First-principles data

Al2B3P5 (Imm2) by DFT-r2SCAN => GH 95.79 GPa, aggregate Young's modulus Y (VRH) 228.4 GPa, νH 0.192, Vickers hardness predicted by an empirical model 14.46 GPa, vL (polycrystal) 9.633 km s⁻¹
Zn3STeSe (Cc) by PET-OMAD-S (machine-learned potential) => GH 27.99 GPa, aggregate Young's modulus Y (VRH) 72.77 GPa, highest phonon frequency at q = 0 for the cell used in the calculation 297.6 cm^-1, enthalpy of mixing ΔH_mix from the Cc end members Zn3SSe2 and Zn3STe2 8.307 meV atom⁻¹, νH 0.300, vL (polycrystal) 4.321 km s⁻¹
GeNbSi2C3Sn (Cm) by PET-MAD-S 1.6 (machine-learned potential) => GH 57.33 GPa, aggregate Young's modulus Y (VRH) 151.1 GPa, νH 0.318, vL (polycrystal) 6.495 km s⁻¹, speed of sound (shear waves, polycrystal) 3.357 km s⁻¹, Debye characteristic temperature from elastic data 450.1 K
CaScCo2Pb2 (P-3m1) by PET-OMat-S (machine-learned potential) => GH 32.26 GPa, aggregate Young's modulus Y (VRH) 82.01 GPa, elastic stiffness constant C11 127.4 GPa, elastic stiffness constant C12 43.37 GPa, elastic stiffness constant C13 37.99 GPa, elastic stiffness constant C33 69.24 GPa
ZrRuIrAl (F-43m) by rev-vdW-DF2 => GH 107.1 GPa, aggregate Young's modulus Y (VRH) 275.0 GPa, elastic stiffness constant C11 360.3 GPa, elastic stiffness constant C12 138.5 GPa, elastic stiffness constant C44 104.6 GPa, νH 0.284
Zn2InGa3O8 (R-3m) by SevenNet-0 (machine-learned potential) => GH 59.68 GPa, aggregate Young's modulus Y (VRH) 159.1 GPa, elastic stiffness constant C11 247.1 GPa, elastic stiffness constant C12 118.2 GPa, elastic stiffness constant C13 105.3 GPa, elastic stiffness constant C33 279.3 GPa
Au4Se4IBr3 (P1) by PET-MAD-S 1.6 (machine-learned potential) => GH 7.86 GPa, aggregate Young's modulus Y (VRH) 20.00 GPa, νH 0.273, vL (polycrystal) 1.932 km s⁻¹, speed of sound (shear waves, polycrystal) 1.080 km s⁻¹, Debye characteristic temperature from elastic data 114.9 K
NaCl-type calcium selenide by DFT-PBEsol => GH 34.65 GPa, aggregate Young's modulus Y (VRH) 85.07 GPa, elastic stiffness constant C11 118.3 GPa, elastic stiffness constant C12 18.91 GPa, elastic stiffness constant C44 27.13 GPa, highest phonon frequency at q = 0 for the cell used in the calculation 198.3 cm^-1
Al7P2As3Bi2 (R3m) by SevenNet-l3i5 (machine-learned potential) => GH 23.70 GPa, aggregate Young's modulus Y (VRH) 62.37 GPa, elastic stiffness constant C11 90.63 GPa, elastic stiffness constant C12 39.05 GPa, elastic stiffness constant C13 36.90 GPa, elastic stiffness constant C33 102.0 GPa
Al5As4Sb (I-4m2) by DFT-PBEsol => GH 36.59 GPa, aggregate Young's modulus Y (VRH) 93.05 GPa, elastic stiffness constant C11 124.5 GPa, elastic stiffness constant C12 28.47 GPa, elastic stiffness constant C13 51.25 GPa
InAl6P4Sb3 (Cm) by DFT-PBEsol => GH 35.06 GPa, aggregate Young's modulus Y (VRH) 89.48 GPa, highest phonon frequency at q = 0 for the cell used in the calculation 423.8 cm^-1, νH 0.276, Vickers hardness predicted by an empirical model 5.295 GPa, vL (polycrystal) 5.516 km s⁻¹
LaSi2Ge3 (Imm2) by PET-OMAD-S (machine-learned potential) => GH 47.80 GPa, aggregate Young's modulus Y (VRH) 118.8 GPa, highest phonon frequency at q = 0 for the cell used in the calculation 301.7 cm^-1, enthalpy of mixing ΔH_mix from the Immm end members LaGe5 and LaSi5 2.831 meV atom⁻¹, νH 0.242, vL (polycrystal) 4.879 km s⁻¹
Ca2Co3Cu (R-3m) by MACE-MPA-0 (machine-learned potential) => GH 35.45 GPa, aggregate Young's modulus Y (VRH) 93.03 GPa, elastic stiffness constant C11 144.3 GPa, elastic stiffness constant C12 73.01 GPa, elastic stiffness constant C13 48.10 GPa, elastic stiffness constant C33 123.7 GPa
LiCa2PO (P4/mmm) by PBEsol+D3 => GH 60.88 GPa, aggregate Young's modulus Y (VRH) 143.9 GPa, elastic stiffness constant C11 181.7 GPa, elastic stiffness constant C12 35.19 GPa, elastic stiffness constant C13 28.46 GPa
CaCuAs (P63/mmc) by PET-OMAD-S (machine-learned potential) => GH 45.14 GPa, aggregate Young's modulus Y (VRH) 110.5 GPa, elastic stiffness constant C11 166.5 GPa, elastic stiffness constant C12 47.40 GPa, elastic stiffness constant C13 32.39 GPa, elastic stiffness constant C33 82.44 GPa
TiTaWAl (F-43m) by EAM (force field) => GH 46.02 GPa, aggregate Young's modulus Y (VRH) 125.6 GPa, elastic stiffness constant C11 186.5 GPa, elastic stiffness constant C12 137.9 GPa, elastic stiffness constant C44 70.49 GPa, νH 0.364
SnPbGe7Si (Cm) by PET-OMAD-S (machine-learned potential) => GH 29.16 GPa, aggregate Young's modulus Y (VRH) 74.51 GPa, highest phonon frequency at q = 0 for the cell used in the calculation 348.8 cm^-1, enthalpy of mixing ΔH_mix from the Imm2 end members Sn2Ge7Si and Pb2Ge7Si 0.816 meV atom⁻¹, νH 0.277, vL (polycrystal) 4.078 km s⁻¹
SrLa3Al8 (P3m1) by PET-MAD-S 1.6 (machine-learned potential) => GH 34.44 GPa, aggregate Young's modulus Y (VRH) 84.76 GPa, elastic stiffness constant C11 99.49 GPa, elastic stiffness constant C12 26.78 GPa, elastic stiffness constant C13 35.47 GPa, elastic stiffness constant C33 78.57 GPa
Cs4K2Rb2Se3S (Fmm2) by HISS => GH 5.52 GPa, aggregate Young's modulus Y (VRH) 14.78 GPa, highest phonon frequency at q = 0 for the cell used in the calculation 150.8 cm^-1, enthalpy of mixing ΔH_mix from the P-4m2 end members Cs2KRbS2 and Cs2KRbSe2 1.768 meV atom⁻¹, νH 0.339, vL (polycrystal) 2.630 km s⁻¹
Ag3SeF (R3) by PBEsol+D3 (remark: doubtful: it relaxed to a cell whose proportions differ from the given one's by over 8%) => GH 6.68 GPa, aggregate Young's modulus Y (VRH) 19.50 GPa, elastic stiffness constant C11 119.4 GPa, elastic stiffness constant C12 106.1 GPa, elastic stiffness constant C13 51.01 GPa
KRb3AuICl2 (Pm) by MACE-MPA-0 (machine-learned potential) => GH 6.49 GPa, aggregate Young's modulus Y (VRH) 16.78 GPa, highest phonon frequency at q = 0 for the cell used in the calculation 121.5 cm^-1, enthalpy of mixing ΔH_mix from the P2/m end members Rb4AuICl2 and K4AuICl2 -0.267 meV atom⁻¹, νH 0.293, vL (polycrystal) 2.507 km s⁻¹
ScTaN2O (Pmc21) by PET-OMat-S (machine-learned potential) => GH 59.69 GPa, aggregate Young's modulus Y (VRH) 155.9 GPa, νH 0.306, vL (polycrystal) 5.422 km s⁻¹, speed of sound (shear waves, polycrystal) 2.866 km s⁻¹, Debye characteristic temperature from elastic data 412.8 K
SrCu2Te2 (I4/mmm) by PET-MAD-S 1.6 (machine-learned potential) (remark: doubtful: the cell is unstable against strain in DFT) => GH 10.24 GPa, aggregate Young's modulus Y (VRH) 28.80 GPa, elastic stiffness constant C11 106.8 GPa, elastic stiffness constant C12 15.12 GPa, elastic stiffness constant C13 30.83 GPa, elastic stiffness constant C33 90.87 GPa
Hf2NiSn3 (R-3m) by DFT-PBEsol => GH 47.54 GPa, aggregate Young's modulus Y (VRH) 125.3 GPa, elastic stiffness constant C11 160.5 GPa, elastic stiffness constant C12 84.73 GPa, elastic stiffness constant C13 72.46 GPa, elastic stiffness constant C33 266.5 GPa
HfWGe2Si2 (P4mm) by PET-OMAD-S (machine-learned potential) => GH 104.7 GPa, aggregate Young's modulus Y (VRH) 257.5 GPa, elastic stiffness constant C11 243.6 GPa, elastic stiffness constant C12 125.9 GPa, elastic stiffness constant C13 95.01 GPa, elastic stiffness constant C33 308.9 GPa
WSe3 (P21/c) by PET-MAD-S 1.6 (machine-learned potential) (remark: doubtful) => GH 49.50 GPa, aggregate Young's modulus Y (VRH) 118.5 GPa, νH 0.197, vL (polycrystal) 4.120 km s⁻¹, speed of sound (shear waves, polycrystal) 2.531 km s⁻¹, Debye characteristic temperature from elastic data 294.1 K
Mg2Cd2ZnS5 (Imm2) by PET-MAD-S 1.6 (machine-learned potential) => GH 20.81 GPa, aggregate Young's modulus Y (VRH) 56.16 GPa, νH 0.349, vL (polycrystal) 4.999 km s⁻¹, speed of sound (shear waves, polycrystal) 2.405 km s⁻¹, Debye characteristic temperature from elastic data 282.9 K
InAl4N2As3 (R3m) by PET-OMat-S (machine-learned potential) => GH 32.30 GPa, aggregate Young's modulus Y (VRH) 85.66 GPa, elastic stiffness constant C11 119.1 GPa, elastic stiffness constant C12 67.28 GPa, elastic stiffness constant C13 47.51 GPa, elastic stiffness constant C33 179.6 GPa
HfSnO4 (P2/c) by DFT-r2SCAN => GH 52.57 GPa, aggregate Young's modulus Y (VRH) 143.9 GPa, νH 0.368, vL (polycrystal) 5.901 km s⁻¹, speed of sound (shear waves, polycrystal) 2.693 km s⁻¹
TaW2Cr (Imm2) by MACE-MPA-0 (machine-learned potential) => GH 116.7 GPa, aggregate Young's modulus Y (VRH) 309.4 GPa, νH 0.326, vL (polycrystal) 5.307 km s⁻¹, speed of sound (shear waves, polycrystal) 2.696 km s⁻¹, Debye characteristic temperature from elastic data 360.5 K
Sr2Ag2AsPO8 (Amm2) by Hartree-Fock => GH 32.04 GPa, aggregate Young's modulus Y (VRH) 83.87 GPa, highest phonon frequency at q = 0 for the cell used in the calculation 1139 cm^-1, enthalpy of mixing ΔH_mix from the Cmcm end members SrAgAsO4 and SrAgPO4 4.284 meV atom⁻¹, νH 0.309, vL (polycrystal) 4.917 km s⁻¹
Ga7P3As2Sb2 (R3m) by GFN1-xTB (tight binding) => GH 25.88 GPa, aggregate Young's modulus Y (VRH) 68.02 GPa, elastic stiffness constant C11 98.19 GPa, elastic stiffness constant C12 46.25 GPa, elastic stiffness constant C13 35.31 GPa, elastic stiffness constant C33 118.5 GPa